Within PBE, ordered Hf0.25Ti0.75O2 (C2/m, monoclinic) (biaxially strained by +1.2% in the (001) plane) is found to have a maximum first-shell bond length around titanium of 2.045 Å and a strain component in the direction normal to (001) of -1.442 %.

Within PBE, TiPtSi (Pnma, orthorhombic) (biaxially strained by -0.8% in the (001) plane) is found to have a maximum first-shell bond length around titanium of 3.357 Å and a strain component in the direction normal to (001) of 0.590 %.

Within PBEsol, TiMo2 (Fmmm, orthorhombic) (biaxially strained by +1% in the (010) plane) is found to have a maximum first-shell bond length around titanium of 2.734 Å and a strain component in the direction normal to (010) of -1.016 %.

TiO2(B) (C2/m, monoclinic) (biaxially strained by -3% in the (001) plane) was studied in PBEsol, where its maximum first-shell bond length around titanium equals 2.148 Å and its strain component in the direction normal to (001) equals 2.938 %.